Q: What does r²SCAN give for an In atom (neighbours O at 2.07, 2.10, 2.13, 2.21 and 2.23 Å; nearest metal Ga at 3.09 Å) in reduced-density amorphous InGaZnO4 (ρ = 5.53 g cm⁻³) (pristine, quenched model 4) (remark: not checked against measurements; a learned potential made the glass)?
A: The In 1s XPS binding energy shift (initial-state approximation) referenced to the mean of all In sites in the defect-free film is -0.10 eV.